crystal; symmetry; case; method; remark; surface energy γ [J m-2]
orthorhombic Ta2YN4; Pnma, orthorhombic; (001) facet; r2SCAN; -; 1.55
cubic Sc2GeSe4; Fd-3m, cubic; (311) facet; r2SCAN; -; 0.48
monoclinic PaBi3Y12O28; C2/m, monoclinic; (30-1) facet; r2SCAN; -; 0.83
ZrRhSb; F-43m; (111) surface; r²SCAN+rVV10; may be polar; 2.10
hexagonal Hf3GeN2; P63/mmc, hexagonal; (10-10) facet; r2SCAN; -; 1.69
orthorhombic VCu3Se2S2; Cmm2, orthorhombic; (001) facet; r2SCAN; -; 0.53
tetragonal Hf5N4; I4/m, tetragonal; (001) facet; r2SCAN; -; 1.63
hexagonal TaSrSe3; P63/mmc, hexagonal; (30-31) facet; r²SCAN+rVV10; perhaps lowered by a distortion; 0.39
orthorhombic Tl9Ir4Nd11; Cmmm, orthorhombic; (130) facet; r2SCAN; -; 1.01
hexagonal Ni5LiSi3; P63/mcm, hexagonal; (11-22) facet, spin-unpolarized; r2SCAN; -; 1.44
Zn2Sn2Sb3P; C2; (001) surface; r2SCAN; -; 0.54
orthorhombic Ni5ThSi3; Cmcm, orthorhombic; (011) facet, spin-unpolarized; r2SCAN; -; 2.07